Calculated properties

DFT-r2SCAN gives Sc3AsSe2 (C2/c) a coherence length ξ of the defect-free superconductor calculated with the r2SCAN functional of 5528 nm, a λL (clean limit, r2SCAN) of 53 nm, a λ⟨ω²⟩ (r2SCAN) of 159 meV² and an ω_log (r2SCAN) of 19.2 meV.
DFT-r2SCAN predicts that LuPtAl (P-62m) has a coherence length ξ of the defect-free superconductor calculated with the r2SCAN functional of 1950 nm, a London penetration depth λL in the clean limit of 60 nm, a λ⟨ω²⟩ (r2SCAN) of 104 meV² and an ω_log (r2SCAN) of 11.2 meV.
DFT-r2SCAN predicts that Ti5Sn3O (#193) has a coherence length ξ of the defect-free superconductor calculated with the r2SCAN functional of 933 nm, a λL (clean limit, r2SCAN) of 99 nm, a λ⟨ω²⟩ (r2SCAN) of 231 meV² and an ω_log (r2SCAN) of 19.9 meV.
DFT-r2SCAN gives Pa3Al (I4/mmm) a coherence length ξ of the defect-free superconductor calculated with the r2SCAN functional of 1626 nm, a λL (clean limit, r2SCAN) of 48 nm, an electron–phonon coupling constant times mean square phonon energy of 69.6 meV² and an ω_log (r2SCAN) of 10.6 meV.